Computed values

Q: What does LDA give for Au4 Ba1 Ca1 Si4 (Cmmm, no. 65)?
A: The cell volume per atom is 19.3 Å^3/atom.

Task: estimate the HISS result for Cs2LiAg3F6 (C2).
Answer: calculated minimum direct band gap 4.091 eV

Q: What does rVV10 give for Br4 O1 Rb1 Ta1 (C2, no. 5)?
A: The bulk modulus is 21 GPa.

Task: estimate the r2SCAN result for In4NAs3 (Amm2).
Answer: maximum first-shell As–neighbour separation r<sub>max</sub> 2.691 angstrom

Q: What does r2SCAN give for Ga2 Mg1 N4 Si1 (I-42m, no. 121) (-1.5% biaxial strain in the (001) plane)?
A: The elastic strain energy is 3.963 meV per atom and the average of the two in-plane principal stresses (tension taken as positive) is -3.787 GPa.

Q: What does PBEsol give for MgYNO (Pmc21)?
A: The formation energy per atom is -2.18 eV per atom.

Task: estimate the r2SCAN result for As3 Ga2 In4 P3 (P3m1, no. 156) (remark: without LO-TO splitting).
Answer: maximum zone-center phonon frequency (no LO-TO splitting) 364 1/cm

Task: estimate the HSE06 result for Ga1 Gd3 O6 (Cm, no. 8) (remark: doubtful: the cell and its end members may not have kept one structure).
Answer: E<sub>mix</sub> (ref. Ga<sub>2</sub>O<sub>3</sub> and Gd<sub>2</sub>O<sub>3</sub>, both C2/m) 131.6 meV per atom